At the MS-B86bl level, Ba₃Cu₂AgO₆ (C2/m) (remark: doubtful: it includes the strain energy of another functional's geometry) shows a ΔH_mix relative to BaCuO₂ (P4/mmm) and BaAgO₂ (P4/mmm) of -7.790 meV per atom.